First-principles data

At the r2SCAN with a full core hole level, an O atom (neighbours Ga at 1.78 Å (which has 3 O), Zn at 1.94 Å (4 O), Zn at 2.05 Å (4 O); 2.56 Å from the defect) at an O vacancy (charge +2; the missing O was bonded to 1 Ga and 2 Zn; nearest metals Zn at 2.1 Å, Zn at 2.1 Å, Ga at 2.5 Å, Zn at 2.9 Å and Zn at 3.3 Å) in non-crystalline Ga-Zn oxide of metal composition Ga:Zn = 1:2 (1 eV broadening, energies calibrated against the measured ZnO peak) (remark: not checked against measurements; a learned potential made the glass; includes a lasting rearrangement of the glass) shows an absolute height of the 1st of 4 peaks in the oxygen K-edge absorption spectrum of 1.10 Mb, an oxygen K-edge photoabsorption cross section at peak 2 of 4 of 0.85 Mb, a σ_abs at the 3rd of 4 O K-edge peaks of 0.65 Mb and an O K-edge XAS intensity at the top of peak 4 of 4 (as a cross section) of 0.42 Mb.
At the HSE06 on r2SCAN geometries level, a Zn atom (bonded to 4 O; 2.98 Å from the defect) at interstitial H (charge +1; as a hydroxyl; nearest metals Ga at 2.5 Å, In at 2.6 Å, In at 2.7 Å, In at 2.8 Å and In at 2.8 Å) in amorphous indium gallium zinc oxide with an atomic ratio of In:Ga:Zn = 3:2:1 (remark: such values missed their lab check; a learned potential made the glass) shows a ⁶⁷Zn quadrupole coupling constant (C_Q) of 23.5 MHz.
At the HSE06 level, a complex of Al at the Hf position and Y at the Hf position in ordered Hf0.5Zr0.5O2 in No. 7 (polar orthorhombic phase, Hf and Zr in alternate (001) planes, charge -1, spin 1/2, about C1 symmetry, nucleus: O with 1 Zr at 2.06 Å, 1 Hf at 2.10 Å and 1 Y at 2.14 Å, 2.92 Å from the atom with the most spin) (remark: this charge is never the stable one) shows an isotropic hyperfine parameter a for ¹⁷O of -4.06 MHz, an electron–nuclear dipolar coupling constant T for ¹⁷O (A∥ = A_iso + 2T) of -3.54 MHz, a ¹⁷O nuclear quadrupole coupling e²Qq/h of 1.45 MHz, a quadrupolar asymmetry parameter ηQ of 0.84, a site spin magnetisation (Voronoi-cell integration) of 0.019 electrons and a s contribution to the site's PAW-sphere spin magnetisation of 0.001 electrons.
According to LC-ωPBE-D3(BJ)/SMD//B3LYP-D4, silicon nitride Si-N scission by HF2⁻ with NH4⁺ (aqueous, cluster model Si(NHSiH3)2(NH2)-NHSiH3) (associative reaction path, 1 M etchant as a preformed complex, 3 added explicit waters) (remark: this method missed its lab check) has a ΔG(INT3, adduct) vs. separated reactants at 25 °C of -1.4 kJ mol⁻¹, a ΔG(TS4) vs. separated reactants (Si–N cleavage, 25 °C) of 11.0 kJ mol⁻¹ and a ΔG of the product complex vs. separated reactants (25 °C) of -38.0 kJ mol⁻¹.
According to r2SCAN+rVV10, ferroelectric orthorhombic (Pca2_1) HfO2(001) sandwiched between IrAl(110) electrodes under short-circuit conditions (8 cation planes thick, CsCl-type IrAl strained to fit the film, abrupt single-domain model, polarization counted from cubic fluorite, polarized from bottom to top, with one O moved from the film's outermost layer into the electrode at the top interface, one per 79 Å², neutral cell) (remark: this method missed its lab check) has a net energy of relocating that O atom into the electrode of 3.98 eV.
According to r2SCAN-D4/SMD//B3LYP-D4, the aq. reaction producing H2O + SiH2(OH)2 from H2O2 + SiH3(OH) (1 M undissociated species in pure water, implicit solvent only) (remark: checked against only a few measurements) has a reaction free energy at 25 °C of -438.2 kJ mol⁻¹.
At the RPBE on rescaled r2SCAN geometries level, a pair of substitutional Zr and S atoms on the Cu sublattice of cubic copper in No. 225 (supercell with 108 lattice sites) (remark: the same calculation in r2SCAN missed its lab check on indium's pairs in Cu and Ag) shows a binding energy Eb in the most energetically favorable arrangement identified (positive values indicate attraction) of 0.470 eV.
According to r²SCAN, a Zn atom (bonded to 4 O at 1.92 to 2.06 Å) in non-crystalline In-Zn oxide of metal composition In:Zn = 5:1 (quenched, defect-free, sample ID 6) (remark: such values missed their lab check; a learned potential made the glass) has a ⁶⁷Zn quadrupole coupling constant (C_Q) of -22.1 MHz and a ηQ of 0.31.
According to r²SCAN, an O atom (bonded to 3 In and 1 Ga at 1.99 to 2.30 Å) in amorphous indium gallium zinc oxide with an atomic ratio of In:Ga:Zn = 2:3:1 (quenched, defect-free, sample ID 5) (remark: such values missed their lab check; a learned potential made the glass; the sign means little, as η is near 1) has a C_Q(¹⁷O) of -2.05 MHz and a ηQ of 0.94.
At the r2SCAN+rVV10 level, the etch step (*Br)(*P)InBr2 → the surface without it + InBr3(g) (InBr3 leaving; once the site has reacted with 3 Br2) on InP (110) surface, no adsorbates (1.47 nm² surface cell) (remark: not checked against measurements; it's only for a move to another site) shows a ΔE_rxn (to adsorbed products) of -0.45 eV.
At the rev-vdW-DF2//r2SCAN+rVV10 level, the etch step (*N)2SiF2 + HF(g) + HF(g) → (*N)SiF3 + *NH + HF(g) (HF breaking the Si-N back bond, with a second HF as the proton's relay; once the site has reacted with 1 HF) on amorphous Si3N4 surface terminated with 4.3 NH2 and 4.3 NH per nm² (site: Si, initial bonds: F 1.59 Å, F 1.60 Å, N 1.71 Å, N 1.73 Å, bond broken: 1.71 Å, cell area: 1.16 nm²) (remark: not checked against measurements; one patch of a glass that a learned potential made; one site of one small amorphous model; the surface is metastable, as it has a lower form) shows a reaction energy ΔE at the most favourable site found (isolated reactants to isolated products) of -1.33 eV.
At the r2SCAN+rVV10 level, the band of the Si-Si stretch of SiH3 bonded to Si (mixed with the Ge-Si stretch of SiH2 bonded to Ge and Si; one mode per cell) at the reacting site after the step Si2H6(g) → Si2H5* + H* (at two bonded surface atoms (bare Si and bare Ge)) on otherwise H-saturated Si(110) surface (cell area 1.3 nm²) (remark: not checked against measurements; the product may have lower forms) shows an infrared intensity per cell for polarization perpendicular to the surface of 0.9 km/mol.
At the HSE06 ΔSCF on r2SCAN+rVV10 geometries level, a surface O atom (bonded to 2 Ti, and to Si of the adsorbate; 1.1 Å below the adsorbate-free surface's top heavy atom) beside intact adsorbed SiF4 on hydroxylated anatase TiO2(001) surface (4.7 terminal OH/nm²) (surface coverage 0.78 nm⁻²) (remark: its lab check passed, but had no case like this; the real surface's full reconstruction is left out) shows an O 1s core ionization energy (relative to the vacuum level of the surface with no adsorbate, calibrated using one experimental peak) of 537.00 eV and a ΔEB(O 1s) relative to the substrate line of 1.24 eV.
At the r2SCAN with HSE06 band edges level, interstitial Fe in rhombohedral BaTiO3 in R3m (in the growth that favours it most, with chemical potentials relative to the elements of 0 eV for Fe) (remark: a lower state may be missing; not checked against measurements) shows an energy of formation for net charge +4 with the electron chemical potential at the VBM of -5.54 eV, an energy of formation for net charge +3 with the electron chemical potential at the VBM of -4.61 eV, an energy of formation for net charge +2 with the electron chemical potential at the VBM of -1.91 eV, an energy of formation for net charge +1 with the electron chemical potential at the VBM of 1.24 eV and a formation energy (EF = Eg/2) of 1.33 eV.
At the r²SCAN level, C migration by the vacancy mechanism in alpha-quartz GeO2 in P3121 (path: the lowest for long-range travel, on O's site, paired with a vacancy of O, charge 0) (remark: a rival form or path lies close; not checked against measurements) shows a migration volume (positive if pressure raises the barrier) of 8.9 Å^3.
According to PBE0-D3(BJ)/SMD//B3LYP-D4, the aqueous cleavage of the Si-N bond of Si(NH2)2(OH)-NHSiH3 (a cluster model of silicon nitride) by H3PO4 with H3O⁺ (3 further explicit waters, etchant at 1 mol/L, its parts already together, associative path) (remark: this method missed its lab check; no saddle was found, so a constrained structure stands in for it) has a ΔG(TS4) vs. separated reactants (Si–N cleavage, 25 °C) of -42.5 kJ mol⁻¹.
According to HSE06 (partly with r2SCAN force constants) + T-matrix and Boltzmann transport, a Na substitutional in diamond-cubic germanium in No. 227 (q = -3, Na relaxed off-site to a vacancy–interstitial-like geometry, no electron–phonon scattering, defect density 1e20 cm⁻³) (remark: the same calculation in r2SCAN missed its lab check on dopants that give free carriers; from a small supercell, whose images affect the defect strongly; rough, as an atom is too loosely held to be harmonic) has an average mass-only phonon-defect scattering rate at 0.5 THz of 0.0048 ns⁻¹, an average mass-only phonon-defect scattering rate at 1 THz of 0.079 ns⁻¹, an average mass-only phonon-defect scattering rate at 1.5 THz of 0.46 ns⁻¹, an average mass-only phonon-defect scattering rate at 2 THz of 2.8 ns⁻¹, an average mass-only phonon-defect scattering rate at 3 THz of 19 ns⁻¹ and an average mass-only phonon-defect scattering rate at 4 THz of 29 ns⁻¹.
According to harmonic transition-state theory on RPBE//rev-vdW-DF2, the reaction Mo(PhEt)2* → Mo(cyclo[C(CHCH3)CHCHCHCHCH])(PhEt)* + H* on Mo(321) precovered with 7.8 O per nm² (1.67 nm² cell, PhEt: ethylbenzene) (remark: a pose with a barely broken bond is lower; an adsorbate's ring lies on the surface, and has nearly left its metal; an adsorbed state may be short-lived; may be too fast, as any rise to the separated fragments isn't counted; the reactant is unbound in this method, so this means little) has a base-10 logarithm of the forward reaction rate constant in s⁻¹ at 200 °C of 5.0, a base-10 logarithm of the forward reaction rate constant in s⁻¹ at 300 °C of 6.3 and a base-10 logarithm of the forward reaction rate constant in s⁻¹ at 400 °C of 7.2.
According to r2SCAN+rVV10, an isolated slab with 8 metal-atom layers built from bulk ferroelectric Pca21 ZrO2 in the (101) orientation (polarization along c, HF adsorbed on both sides, 1 per side per 37 Å² surface cell) (remark: not checked against measurements; it may have no barrier to the lower form; only metastable) has a mean F bond length, 1-cation site, positive polar surface of 1.96 angstrom, a mean Bader charge of F bound to 1 cation(s) at the polarization's positive face of -0.74 e, an avg. O bond length (O CN = 3, positive polar face) of 2.13 angstrom, a mean Bader charge qB of μ_3-O at the surface on the positive side of the polarization of -1.31 e, an average M–OH distance for OH bridging 2 metal centers on the P+ side of 2.20 angstrom and an avg. Bader partial charge of OH (bound to 2 cations, positive polar surface) of -0.70 e.
According to r2SCAN+rVV10, HF-covered tetragonal SrTiO3(001), TiO2-terminated, at 0.8 HF per nm², starting from the bare surface (1.21 nm² surface cell) (remark: from a provisional projection) has a baseline mean ICOHP per surviving Ti–O back bond, prior to modification, surface Ti that goes on to bond 1 added F of -4.84 eV and a ⟨ICOHP⟩ of intact Ti–O backbonds, after modification, surface Ti with 1 added F of -3.85 eV.
At the r2SCAN on r2SCAN+rVV10 geometries level, an O atom (bonded to 3 Al of the surface) of reacted H2O2 (split into H2O (on Al) and O (on Al)) on Al(111) (clean surface) (surface coverage 0.91 nm⁻²) (remark: other products may be lower) shows a Q_Bader of O (ground state) of -1.77 e, a QTAIM charge of O in the presence of the core hole, including the hole's charge of -1.08 e and an extra electrons in the adsorbate's Bader volumes with the core hole relative to the ground state (overestimate of charge transfer) of 0.32.
At the HSE06 ΔSCF level, an O atom (bonded to 2 Ga at 1.83 to 1.87 Å and 1 Zn at 2.04 Å; 2.1 Å from the defect's centre; 2.2 Å into the amorphous InGaZnO4 from the interface) at an O vacancy (charge +2; 3.9 Å into the amorphous InGaZnO4 from the interface) in a stack of a-Al2O3/a-InGaZnO4 stack (remark: atoms' shifts narrowly missed their lab check; one small model of the interface; includes a wider rearrangement of the stack; an unsure alignment) shows an O 1s core-level shift (CLS) referenced to the same atom in the defect-free cell of 0.94 eV.
According to transition-state theory on HSE06-D3(BJ)//r2SCAN+rVV10, the reaction Al(CH3)3(g) + H* → Al(CH3)2* + CH4(g) (exchange with a surface group; the two bonds swap partners) at a surface Si atom on H-covered 3C-SiC(001)-2×1 (1.52 nm² cell) (remark: not checked against measurements) has a base-10 logarithm of the rate constant (s⁻¹) at 1100 °C, with the adsorbed state as the initial state of 8.1, a base-10 logarithm of the rate constant (s⁻¹) at 1350 °C, with the adsorbed state as the initial state of 8.9 and a base-10 logarithm of the rate constant (s⁻¹) at 1600 °C, with the adsorbed state as the initial state of 9.4.
At the HSE06 level, C at the Te position in rhombohedral Bi3SbTe6 in No. 166 (at the 6c lattice site of an ordered alloy, surrounded by 3 bismuth atoms averaging 3.07 Å from the site) (remark: a lower state may be missing; spin-orbit coupling matters here, and is left out; this method missed its lab check) shows a (-/2-) level relative to the valence band maximum of 0.24 eV and a (-/2-) level's depth below the conduction band minimum of 0.48 eV.
According to r2SCAN+rVV10//rev-vdW-DF2, cyclo[CH(SiI)CHCHCHCH] ring on Ni/Si-terminated NiSi(010) with lattice constants b < a < c (remark: the same calculation in rev-vdW-DF2 missed its lab check) has a formation energy (gas-phase reference states: HI, SiH4, CH4, H2) of 2.88 eV.
At the HSE06-D3//r2SCAN+rVV10 level, SiMe3Cl adsorbed on fluorinated hexagonal La2O3(0001), with 15.0 F per nm² (coverage 0.83 per nm², intact) (remark: not checked against measurements; one of several forms of this termination; the surface is metastable, as it has a lower form) shows a ΔE_ads (negative means binding) of -0.81 eV.
According to harmonic transition-state theory on rev-vdW-DF2, the reaction Cu(CH3CH(CH2)CH3)* + H* → Cu* + CH3CH(CH3)CH3* on Al/Cu-terminated η2-CuAl(001) (axes b < c < a) (remark: this method missed its lab check on barriers; a lower minimum lies just before the saddle) has a log10(kf/s⁻¹) at 200 °C, per site at unit coverages of 1.3, a log10(kf/s⁻¹) at 300 °C, per site at unit coverages of 3.4 and a log10(kf/s⁻¹) at 400 °C, per site at unit coverages of 4.9.
At the HISS level, Sb at the Y position in bixbyite yttrium sesquioxide (Y site with O coordination number 6 and average bond distance 2.28 Å, supercell moment 0 μB for charge 0, 1 μB for charge -1, metastable atomic arrangement for charge 0) (remark: one charge is never the lowest (negative U); the carrier changes its orbital on the way; one vibration describes it poorly; the host also self-traps holes; from an extrapolated curve; such barriers missed their lab check, and real ones can be far lower) shows a Marcus hole-capture barrier, q = -1 of 0.99 eV.
At the r²SCAN level, the (100) surface plane of orthorhombic hafnium disilicide in No. 63 (C49 structure, axes c < a < b, 16.5 Å slab, relaxed in the 1×1 cell, a cut that shares one atomic plane's atoms between the two sides, with 1 Hf and 1 Si per cell outermost on one side and 1 Hf and 3 Si per cell on the other, on the side cut with 1 Hf and 1 Si per cell outermost, for the outermost Si atom) (remark: r2SCAN probably overstates the clean faces' magnetism) shows an outward relaxation relative to the bulk-terminated position of 0.01 angstrom, a displacement parallel to the surface from the ideal bulk site of 0.11 angstrom, a Bader charge of -0.50 e, a nearest-neighbour Si-Si distance of 2.486 angstrom and a magnetic moment on the atom of 0.00 μ_B.
At the LAK on r2SCAN+rVV10 geometries level, hexagonal MoTe2 (2H, P63/mmc) with 6.25% I occupancy of the Te site (1.6×10²¹ I atoms/cm³) (bulk vdW solid, neutral dopant array, undoped-host lattice parameters from r2SCAN+rVV10, site point group 3m, SOC off) (remark: not checked against measurements; another form is close in energy, and other methods may prefer it; its carriers are neither clearly free nor bound; the conduction band edge is ill-defined) shows a shift with doping of the lowest-lying state of the split conduction band minimum (CBM) of -0.551 eV, an unfolded spectral weight of the lowest component of the split conduction band minimum of 34 %, a doping-induced shift of the second-lowest level of the split conduction band edge of 0.119 eV and a CB-edge spectral weight in the 2nd-lowest split level of 47 %.
According to rev-vdW-DF2, enol-Hacac(ads) on pristine ZrN(100) (undissociated, 0.73 molecules/nm²) has a d_min(O_ads-Zr_surf) of 2.14 angstrom.
According to PBE0-D3(BJ)//ωB97X-D3(BJ), the gas-phase protolysis RhCl3 + PH3 → Rh(PH2)Cl2 + HCl (remark: the same calculation in ωB97M-V missed its lab check on activation energies; the saddle lies below the separated products; a ground state's spin is unsure) has an enthalpy of the singlet transition state relative to the separated reactants at 298 K of -101.2 kJ mol⁻¹.